First-principles data

MVS gives ordered Mg₀.₂₅Hg₀.₇₅S (space group #215) a mean electron mass of 0.17 m_e.
HSE06 predicts that MgV₄S₈ (space group #216) has a largest spin moment on one atom of 1.558 μB.
LDA predicts that Ba2SiO2S2 (space group P21/m) has a calculated smallest direct gap of 3.163 eV.
M06-SX predicts that a zirconium-for-tin substitution in rhombohedral cadmium metastannate (25% Zr-doped) has a calculated widest gap near the Fermi level of 3.596 eV and a calculated gap between filled and empty levels of 3.596 eV. As measured, undoped CdSnO3 (ilmenite, R-3) has a band gap of 3.07 eV.
rev-vdW-DF2 gives a nickel-for-copper substitution in CoCuAl₂ (space group #225) (1/8 substitution) a density of states within about 0.4 eV of the Fermi level of 0.517 states/eV per atom.
LDA predicts that TaWS₂Se₂ (space group #6) has a density of states within about 0.4 eV of the Fermi level of 0.373 states/eV per atom.
r2SCAN gives a tin-for-tantalum substitution in copper(II) tantalate (space group #71) (1/8 substitution) a lattice constant a of 7.437 Å, a lattice constant b of 7.537 Å, a lattice constant c of 7.603 Å, a mean distance from the doped site to its 6 nearest neighbours of 2.051 Å and a change in volume per atom of 0.174 %.
r2SCAN predicts that an oxygen-for-carbon substitution (site 1 of 3) in ordered W₀.₈Mo₀.₂C (space group #187) (20% O-doped) has a lattice constant a of 2.887 Å, a lattice constant c of 15.64 Å, a mean distance from the doped site to its 6 nearest neighbours of 2.433 Å and a change in volume per atom of 8.569 %.
PBEsol gives Al substituting for B in BaB2GeO6 (space group R-3) (25% Al) a calculated widest gap near the Fermi level of 3.291 eV and a calculated gap between filled and empty levels of 3.291 eV.
PET-MAD-S 1.6 (machine-learned potential) gives the neutral yttrium vacancy (18-fold site) in Y₃Cu₉Al₂ (space group #12) (28-atom host supercell, chemical potentials taken from the elemental phases) a defect formation energy of 3.60 eV.
HISS+SOC gives the iridium trifluoride (112̄0) surface (space group #167) (9.9 Å thick film) a calculated band gap of 3.30 eV.
HSE06 gives V6WO12 (space group R-3) a net moment of 0.63 μB/atom.